Calculated properties

Q: What does PBE0 give for the La-Ba pair (LaHf–BaHf) in m-HfO2 (remark: the host may rearrange around Ba_Hf–La_Hf(0); the host may rearrange around Ba_Hf(0))?
A: The pairing energy (energy released on pairing) for Ba_Hf× + La_Hf× → (Ba_Hf–La_Hf)× is 0.38 eV.